PBEsol predicts that monoclinic Ba2Sb2Se5 (P21/c) has a hole mass (harmonic mean over directions) of 0.504 m_e, a shear modulus (Hill average) of 12.48 GPa, a Young's modulus (Hill average) of 31.47 GPa, a Poisson's ratio (Hill average) of 0.261 and a longitudinal speed of sound in a polycrystal of 2.663 km/s.
LDA predicts that monoclinic MgZn2AsClI2 (Pm) (remark: doubtful) has a hole mass (harmonic mean over directions) of 0.333 m_e.
mTASK predicts that tetragonal SrAl2S4 (strontium thioaluminate) (I422) has a hole mass (harmonic mean over directions) of 1.508 m_e.
PBEsol gives orthorhombic CsRbPb2Cl6 (cesium rubidium lead chloride) (Pmn21) a hole mass (harmonic mean over directions) of 1.703 m_e, a shear modulus (Hill average) of 7.96 GPa, a Young's modulus (Hill average) of 20.68 GPa, a Poisson's ratio (Hill average) of 0.299 and a longitudinal speed of sound in a polycrystal of 2.494 km/s.
EV93 predicts that triclinic InPO2S2 (P1) has a hole mass (harmonic mean over directions) of 1.478 m_e.
HSEsol gives trigonal Sb2GaN2As (P3m1) (remark: doubtful) a hole mass (harmonic mean over directions) of 0.501 m_e.
PBEsol predicts that tetragonal CsSn2F5 (cesium tin fluoride) (I4/mmm) has a hole mass (harmonic mean over directions) of 0.905 m_e.
r²SCAN+D3(BJ) predicts that Sr2CaIn2As4 (C2/m) has a hole mass (harmonic mean over directions) of 0.384 m_e.
MGGAC predicts that monoclinic YPb2BiO6 (yttrium lead bismuth oxide) (C2/m) has a hole mass (harmonic mean over directions) of 1.401 m_e.
MS-B86bl predicts that rhombohedral Pb4ZnS3Se2 (R3m) has a hole mass (harmonic mean over directions) of 0.766 m_e.
r²SCAN+rVV10+SOC gives Y3InS6 (R3) a hole mass (harmonic mean over directions) of 0.680 m_e.
MGGAC predicts that tetragonal LiAgAl2Te4 (lithium silver aluminum telluride) (I-4) has a hole mass (harmonic mean over directions) of 0.628 m_e.
SOGGA11 gives rhombohedral ordered MgSe0.5Te0.5 (R-3m) a hole mass (harmonic mean over directions) of 0.323 m_e, a shear modulus (Hill average) of 37.22 GPa, a Young's modulus (Hill average) of 92.64 GPa, an elastic constant C11 of 107.9 GPa and an elastic constant C12 of 34.21 GPa.
r2SCAN gives monoclinic PbSi4O9 (C2) (remark: doubtful) a hole mass (harmonic mean over directions) of 2.541 m_e.
r2SCAN predicts that monoclinic Sr5CdO6 (strontium cadmium oxide) (C2/m) (remark: doubtful) has a hole mass (harmonic mean over directions) of 1.780 m_e.
PBEsol gives tetragonal Li2PbGeSe4 (I-42m) a hole mass (harmonic mean over directions) of 0.495 m_e, a shear modulus (Hill average) of 17.51 GPa, a Young's modulus (Hill average) of 45.81 GPa, an elastic constant C11 of 71.11 GPa, an elastic constant C12 of 27.87 GPa and an elastic constant C13 of 30.06 GPa.
PBEsol predicts that MgAg2SnS4 (I-42m) has a hole mass (harmonic mean over directions) of 0.269 m_e, a shear modulus (Hill average) of 15.00 GPa, a Young's modulus (Hill average) of 41.58 GPa, an elastic constant C11 of 70.80 GPa and an elastic constant C12 of 56.15 GPa.
optB88-vdW gives Li2BeS2 (Ibam) (remark: doubtful) a hole mass (harmonic mean over directions) of 0.869 m_e.
LDA predicts that SrTlO6I (P312) (remark: doubtful) has a hole mass (harmonic mean over directions) of 5.235 m_e.
r2SCAN gives trigonal RbCdYCl6 (rubidium cadmium yttrium chloride) (P312) (remark: doubtful) a hole mass (harmonic mean over directions) of 5.978 m_e.
r2SCAN gives rhombohedral CdMg2S2Se (R3m) a hole mass (harmonic mean over directions) of 0.486 m_e.
TASK gives trigonal ordered Hg0.25Zn0.75Te (P3m1) a hole mass (harmonic mean over directions) of 0.301 m_e.
rVV10 predicts that trigonal ordered SnS1.25Se0.75 (P3m1) has a hole mass (harmonic mean over directions) of 0.698 m_e.
r2SCAN predicts that Cu2AlGaSe2Te2 (C2) has a hole mass (harmonic mean over directions) of 0.266 m_e, a highest zone-centre vibration of the computed cell of 329.4 cm⁻¹ and an energy of mixing from CuAlSeTe and CuGaSeTe in the I212121 structure of 0.752 meV/atom.